Relaxed structures from a DFT study of Ga on Mg's site next to Na on Mg's site in MgO (Fm-3m)

They can include metastable forms, forms that only their symmetry keeps from distorting, and reference structures, such as a clean host or a free molecule. Many lattices were held, and may come from another functional. Learned potentials proposed many of the starting structures, and made any amorphous part.

A supercell with the defect (1 Ga, 78 Mg, 1 Na and 80 O atoms, charge -1, net moment 1 μB), relaxed in HSE06:
160
Lattice="4.2038 8.4076 -8.4076 8.4076 8.4076 4.2038 8.4076 -8.4076 4.2038" pbc="T T T"
O 8.415 4.205 -6.294
Mg 4.203 6.306 -6.302
O 6.305 6.313 -6.296
Mg 8.404 6.303 -6.305
Mg 6.303 8.409 -6.301
O 8.399 2.101 -4.215
Mg 10.513 2.098 -4.221
Mg 4.203 4.204 -4.201
O 6.307 4.204 -4.198
Mg 8.414 4.2 -4.201
O 10.514 4.217 -4.217
O 4.216 6.292 -4.202
Mg 6.306 6.312 -4.2
O 8.409 6.304 -4.203
Mg 10.511 6.307 -4.205
O 6.32 8.397 -4.201
Mg 8.409 8.403 -4.205
O 10.51 8.408 -4.207
O 8.411 10.508 -4.202
Mg 10.508 10.51 -4.208
O 12.599 10.508 -4.195
O 10.503 12.611 -4.203
Mg 12.615 12.607 -4.2
O 10.512 2.101 -2.222
Mg 6.31 0.003 -2.098
O 8.408 -0.001 -2.104
Mg 10.512 0.015 -2.088
O 12.613 -0.003 -2.105
O 2.105 2.11 -2.104
Mg 4.208 2.105 -2.105
O 6.296 2.103 -2.115
Mg 8.427 2.1 -2.087
Mg 12.596 2.1 -2.087
O 14.727 2.103 -2.111
O 4.2 4.204 -2.104
Mg 6.305 4.201 -2.102
O 8.405 4.206 -2.108
Mg 10.512 4.185 -2.113
O 12.619 4.206 -2.107
Mg 14.717 4.201 -2.1
O 6.307 6.306 -2.101
Mg 8.413 6.304 -2.1
O 10.511 6.321 -2.117
Mg 12.608 6.305 -2.1
O 14.714 6.304 -2.1
Mg 6.309 8.407 -2.105
O 8.411 8.407 -2.102
Mg 10.511 8.411 -2.109
O 12.611 8.409 -2.101
Mg 14.713 8.402 -2.096
Mg 8.412 10.506 -2.1
O 10.507 10.511 -2.103
Mg 12.609 10.51 -2.099
O 14.71 10.498 -2.085
Mg 16.815 10.511 -2.098
Mg 10.509 12.612 -2.106
O 12.601 12.609 -2.089
Mg 14.713 12.614 -2.065
Mg 6.306 -2.103 -0.004
O 8.397 -2.116 0
Mg 10.51 -2.119 -0.004
O 10.51 -0.121 -0.001
O 2.102 0.009 0.008
Mg 4.199 -0.004 -0.003
O 6.292 -0.014 -0.002
Mg 8.424 0.014 -0.002
Mg 12.596 0.014 -0.001
Mg 2.1 2.104 0.007
O 4.199 2.103 -0.004
Mg 6.287 2.099 -0.004
O 8.292 2.103 0.001
Na 10.51 2.088 -0.013
O 12.728 2.103 0.002
Mg 14.733 2.099 0
Mg 4.199 4.208 -0.004
O 6.282 4.216 -0.01
Mg 8.398 4.187 -0.014
Mg 12.623 4.187 -0.012
O 14.739 4.216 -0.007
Mg 16.819 4.208 -0.002
O 10.51 4.317 -0.044
Mg 6.304 6.307 -0.001
O 8.397 6.316 0
Mg 10.51 6.338 -0.003
O 12.623 6.316 0
Mg 14.717 6.306 0.004
O 16.818 6.308 -0.001
Mg 18.92 6.306 -0.003
Mg 8.405 8.412 0
O 10.51 8.428 -0.011
Mg 12.616 8.411 0.002
O 14.716 8.405 0.002
Mg 16.822 8.411 0.003
O 18.921 8.395 -0.014
Mg 10.51 10.515 -0.004
O 12.609 10.512 -0.001
Mg 14.718 10.504 0.006
O 10.507 12.607 0.002
Ga 10.508 4.134 2.032
Mg 6.305 -4.199 2.102
O 8.409 -4.204 2.102
Mg 10.509 -4.203 2.105
O 6.303 -2.101 2.101
Mg 8.407 -2.102 2.098
O 10.509 -2.118 2.114
Mg 12.611 -2.101 2.098
O 4.202 -0.006 2.101
Mg 6.302 -0.002 2.095
O 8.401 -0.007 2.103
Mg 10.51 -0.013 2.083
O 12.618 -0.007 2.104
Mg 4.201 2.097 2.101
O 6.281 2.094 2.111
Mg 8.397 2.087 2.084
Mg 12.622 2.088 2.085
O 14.738 2.094 2.116
Mg 6.277 4.201 2.095
O 8.33 4.196 2.093
O 12.692 4.196 2.094
Mg 14.743 4.202 2.1
O 16.822 4.203 2.103
O 6.299 6.309 2.099
Mg 8.412 6.312 2.096
Mg 12.608 6.31 2.096
O 14.721 6.311 2.102
Mg 16.822 6.312 2.105
O 18.919 6.293 2.088
O 10.509 6.419 2.099
O 8.399 8.422 2.099
Mg 10.509 8.445 2.105
O 12.619 8.421 2.1
O 10.509 2.057 2.215
Mg 8.407 -8.404 4.204
O 8.422 -6.304 4.191
Mg 8.408 -4.206 4.204
O 10.512 -4.203 4.205
O 8.408 -2.101 4.203
Mg 10.508 -2.101 4.206
O 12.609 -2.1 4.203
Mg 8.411 0.001 4.202
O 10.508 -0.014 4.219
Mg 12.606 0.003 4.202
O 14.712 0.001 4.203
Mg 10.508 2.099 4.237
O 12.621 2.102 4.214
Mg 14.713 2.103 4.204
O 16.819 2.105 4.207
Mg 12.605 4.198 4.209
O 14.718 4.203 4.211
Mg 16.814 4.204 4.207
O 8.411 6.302 4.198
Mg 10.507 6.298 4.196
O 12.607 6.298 4.199
O 10.508 4.201 4.316
O 12.609 -4.201 6.303
Mg 12.61 -2.098 6.305
O 12.611 0 6.305
Mg 14.712 -0.002 6.304
O 14.714 2.104 6.304
Mg 16.814 2.106 6.306
